Simulation summary

compound & system & functional & remark & gallium-71 quadrupolar coupling C_Q [MHz] & asymmetry parameter η of the electric field gradient tensor \\
\hline
amorphous-phase InGaZnO$_4$ & Ga atom (bonded to 5 O; 3.29 Å from the defect) at interstitial H (charge +1; as a hydroxyl; nearest metals Zn at 2.2 Å, Zn at 2.4 Å, Zn at 2.7 Å, In at 2.7 Å and In at 2.9 Å) & r²SCAN & such values missed their lab check; a learned potential made the glass & 13.8 & 0.49 \\